CuGePS (R3m) by the study of doping limits (r2SCAN, against HSE06's band edges) => n-type dopability limit below the conduction-band minimum (CBM) -0.28 eV, p-type pinning level E_pin − E_VBM -0.67 eV
Ti₃O₃N₂ (Cmcm) by the study of doping limits (r2SCAN, against HSE06's band edges) => n-type dopability limit below the conduction-band minimum (CBM) 0.77 eV, p-type pinning level E_pin − E_VBM 2.03 eV
InAl₂N₃ (Cmc2₁) by the study of doping limits (r2SCAN, against HSE06's band edges) => n-type dopability limit below the conduction-band minimum (CBM) -0.60 eV, p-type pinning level E_pin − E_VBM 0.35 eV
calcium carbodiimide (R3̄m) by the study of doping limits (r2SCAN, against HSE06's band edges) => n-type dopability limit below the conduction-band minimum (CBM) -0.01 eV, p-type pinning level E_pin − E_VBM 0.97 eV
ZrAuIn (F-43m) by the study of doping limits (r2SCAN, against HSE06's band edges) => n-type dopability limit below the conduction-band minimum (CBM) -0.791 eV, p-type pinning level E_pin − E_VBM -0.23 eV
Li₃TeSe₃Cl (R3m) by the study of doping limits (r2SCAN+rVV10, against HSE06's band edges) => n-type dopability limit below the conduction-band minimum (CBM) 0.30 eV, p-type pinning level E_pin − E_VBM 0.81 eV
K2TiS3 (C2/c) by the study of doping limits (r2SCAN, against HSE06's band edges) => n-type dopability limit below the conduction-band minimum (CBM) -0.23 eV
chalcopyrite zinc silicon diarsenide by the study of doping limits (r2SCAN, against HSE06's band edges) => n-type dopability limit below the conduction-band minimum (CBM) 0.444 eV, p-type pinning level E_pin − E_VBM -0.37 eV
K4BaI6 (R-3c) by the study of doping limits (r2SCAN+rVV10, against HSE06's band edges) => n-type dopability limit below the conduction-band minimum (CBM) 0.33 eV
RbYSe₂ (P6₃/mmc) by the study of doping limits (r2SCAN, against HSE06's band edges) => n-type dopability limit below the conduction-band minimum (CBM) -0.83 eV, p-type pinning level E_pin − E_VBM -0.35 eV
Mg₇Si₈O₂₂(O₂) (C2/m) by the study of doping limits (r2SCAN, against HSE06's band edges) => n-type dopability limit below the conduction-band minimum (CBM) 3.08 eV, p-type pinning level E_pin − E_VBM 0.30 eV
NaCl-type magnesium selenide by the study of doping limits (r2SCAN, against HSE06's band edges) => n-type dopability limit below the conduction-band minimum (CBM) -0.29 eV, p-type pinning level E_pin − E_VBM -0.08 eV
zinc-blende cadmium(II) selenide (F4̄3m) by the study of doping limits (r2SCAN+rVV10, against HSE06's band edges) => n-type dopability limit below the conduction-band minimum (CBM) -0.88 eV, p-type pinning level E_pin − E_VBM -0.19 eV, min(n-type doping limit below CBM, p-type doping limit above VBM) -0.88 eV
Zn2TaN3 (Cmc21) by the study of doping limits (r2SCAN, against HSE06's band edges) => n-type dopability limit below the conduction-band minimum (CBM) 0.30 eV, p-type pinning level E_pin − E_VBM 1.26 eV, larger of the doping-limit offsets EC − E_lim(n) and E_lim(p) − EV 1.26 eV
zincblende magnesium telluride by the study of doping limits (r2SCAN, against HSE06's band edges) => n-type dopability limit below the conduction-band minimum (CBM) -0.12 eV, p-type pinning level E_pin − E_VBM 0.26 eV, min(n-type doping limit below CBM, p-type doping limit above VBM) -0.12 eV
Cu2HgGeTeS3 (Cm) by the study of doping limits (r2SCAN, against HSE06's band edges) => n-type dopability limit below the conduction-band minimum (CBM) 0.202 eV, p-type pinning level E_pin − E_VBM -0.02 eV